Simulation summary

According to r2SCAN+rVV10 with HSE06 band edges, tetragonal Cu2HgSiTe4 (001) contacted by hexagonal Ti (0001) (remark: this method failed a lab check: a barrier's change between two metals on one substrate) has a Schottky barrier Φ_n of 0.38 eV and a Schottky barrier Φ_p of 0.31 eV.
At the DFT-r2SCAN level, crystalline NbAlC2/amorphous ZrO2 (remark: a learned potential made the glass) shows a vacuum work function of the separated metal slab of 4.345 eV and a work of separation W_sep without relaxation of 2.854 J/m^2.
At the r2SCAN+rVV10 with HSE06 band edges level, Fm-3m MgO(100) on P-4m2 HgCdTe2(001) [zincblende (100)] shows a valence band offset ΔE_v (positive if lower in the substrate) of -1.23 eV and a conduction band offset ΔE_c (positive if lower in the substrate) of 5.03 eV.
At the DFT-r2SCAN level, largely disordered MgZn/amorphous Al2O3 (remark: a learned potential made the glass; this method failed its lab check) shows a WF_eff of 3.460 eV.
At the r2SCAN+rVV10 level, rhombohedral NiS (02-21) on a cubic ZnS (110) substrate (remark: this method failed a lab check: work of separation) shows a work per unit area to separate the interface into two free surfaces of 0.62 J/m^2.
According to r2SCAN+rVV10, tetragonal Cu2ZnGeS4 (001) on a cubic Cs2PbCl6 (100) substrate has a work per unit area to separate the interface into two free surfaces of 0.30 J/m^2, a minimum interfacial distance of 2.27 Å and an interface dipole (ID) of 0.16 eV.
According to r2SCAN+rVV10, CuZn(110) on ReB2(10−10) (rhenium diboride structure) has a reversible work per unit area to separate the interface into two free surfaces of 3.82 J/m^2, an adhesion energy W_ad (capped at twice the metal's surface energy) of 3.23 J/m^2, a wetting angle of 0 ° and an interfacial spacing d of 1.86 Å.
At the r2SCAN+rVV10 with HSE06 band edges level, a film of monoclinic HfZrO4 (102) [ferroelectric hafnia (210)] on orthorhombic RuP2 (010) shows a valence band offset ΔE_v (positive if lower in the substrate) of -1.86 eV and a conduction band offset ΔE_c (positive if lower in the substrate) of 2.81 eV.
According to DFT-r2SCAN, crystalline Ti3Rh/amorphous HfO2, with 4.5 interfacial O atoms per nm² (remark: a learned potential made the glass; this method failed its lab check) has a WF_eff of 3.669 eV.
At the r2SCAN+rVV10 level, a BiTeI/Mo0.75W0.25S2 heterobilayer shows an E_b of 13.60 meV/Å², a vdW gap width of 3.532 Å and an interfacial dipole shift of -0.055 eV.
At the r2SCAN+rVV10 level, P63/mmc Er(10-11) on P21/c Ba2Bi2O5(011) (remark: this method failed a lab check: work of separation) shows a work per unit area to separate the interface into two free surfaces of 3.20 J/m^2.
At the r2SCAN+rVV10 with HSE06 band edges level, Ga2O3 (0001) (corundum type) with a Pt3Sn (111) overlayer shows a Schottky barrier Φ_n of 2.13 eV.
According to r2SCAN+rVV10 with HSE06 band edges, a film of cubic GaP (111)B on hexagonal ZnS (0001)A [4H polytype] has a valence band offset ΔE_v (positive if lower in the substrate) of 0.73 eV and a conduction band offset ΔE_c (positive if lower in the substrate) of -0.50 eV. In the lab, the interface of ZnS with GaP shows a valence band offset of 0.83 eV (GaP's edge is the higher).
According to r2SCAN with HSE06 band edges, Nb5Si3 on β-Ga2O3(001) (remark: this method failed its lab check) has a Schottky barrier Φ_n of 0.00 eV and a Schottky barrier Φ_p of 4.18 eV.
At the r2SCAN with HSE06 band edges level, a film of TiAl on AlP (001) (remark: this method failed a lab check: a barrier's change between two contacts on one III–V crystal; this method failed a lab check: a barrier's change between two nitrides or other such compounds on Si or Ge) shows a Schottky barrier Φ_n of 0.61 eV and a Schottky barrier Φ_p of 1.65 eV.
At the r2SCAN+rVV10 level, C40-structured VSi2 (11−21) with an Ir (001) overlayer (remark: this method failed its lab check) shows a reversible work per unit area to separate the interface into two free surfaces of 5.20 J/m^2, an adhesion energy W_ad (capped at twice the metal's surface energy) of 5.20 J/m^2 and a wetting angle of 62 °.
At the r2SCAN with hybrid band edges level, the amorphous Sc0.9Ti0.1O1.55–4H-SiC interface (remark: a learned potential made the glass) shows a valence band discontinuity (barrier for holes from the semiconductor into the insulator) of 2.221 eV.
At the r2SCAN+rVV10 with HSE06 band edges level, Pmn21 Te2SO7(010) on I41/amd ZrSiO4(110) shows a valence band offset ΔE_v (positive if lower in the substrate) of -0.91 eV and a conduction band offset ΔE_c (positive if lower in the substrate) of -2.58 eV.
According to r2SCAN+rVV10, W(110) on BeO(10−10) (wurtzite structure) has an interfacial spacing d of 2.26 Å.
At the r2SCAN+rVV10 level, tetragonal MoSi2 (001) on a B2 NdCd (110) substrate shows a work per unit area to separate the interface into two free surfaces of 2.94 J/m^2, a minimum interfacial distance of 2.73 Å and a contact potential difference Φ(film) − Φ(substrate) of 1.10 eV.
At the r2SCAN+rVV10 with HSE06 band edges level, a film of cubic CaSe (100) on tetragonal CdGeAs2 (100) shows a valence band offset ΔE_v (positive if lower in the substrate) of -1.14 eV and a conduction band offset ΔE_c (positive if lower in the substrate) of 1.25 eV.
According to r2SCAN+rVV10, tetragonal VNi3 (112) on a hexagonal VB2 (10-11) substrate has a work per unit area to separate the interface into two free surfaces of 4.34 J/m^2, a minimum interfacial distance of 1.95 Å and a contact potential difference Φ(film) − Φ(substrate) of 0.47 eV.
According to r2SCAN+rVV10, cubic YP (100) on a chalcopyrite CuInTe2 (001) substrate (remark: this method failed a lab check: work of separation) has a work per unit area to separate the interface into two free surfaces of 0.57 J/m^2.
According to r2SCAN+rVV10, P63/mmc Er(10-10) on Fd-3m Si(100) (remark: this method failed a lab check: work of separation) has a work per unit area to separate the interface into two free surfaces of 2.93 J/m^2.
According to DFT-r2SCAN, a film of Eu on diamond (001) has an interfacial energy σ of 3.26 J/m^2.
At the r2SCAN+rVV10 level, cubic NiMnSb (110) on a tetragonal CdSnAs2 (110) substrate (remark: this method failed a lab check: work of separation) shows a work per unit area to separate the interface into two free surfaces of 1.75 J/m^2.
At the r2SCAN with HSE06 band edges level, a film of LaC2 on InGaAs2 (001) (remark: this method failed its lab check) shows a Schottky barrier Φ_n of -0.59 eV and a Schottky barrier Φ_p of 1.11 eV.
According to r2SCAN+rVV10 with HSE06 band edges, a film of hexagonal BeO (11-20) on cubic BP (110) has a valence band offset ΔE_v (positive if lower in the substrate) of -4.06 eV and a conduction band offset ΔE_c (positive if lower in the substrate) of 3.58 eV.
At the DFT-r2SCAN level, crystalline Nb3Au on amorphous HfSiO4 (remark: a learned potential made the glass; this method failed its lab check) shows a WF_eff of 4.176 eV.
At the DFT-r2SCAN level, HfC on diamond(111) shows an interfacial energy σ of 3.52 J/m^2.
At the DFT-r2SCAN level, a film of BeCu on α-Ga2O3 (0001) shows an interfacial energy σ of -2.99 J/m^2.
According to r2SCAN+rVV10, Fm-3m Cu(100) on P4mm BaTiO3(100) has a minimum interfacial distance of 2.03 Å and an interface dipole (ID) of 0.32 eV.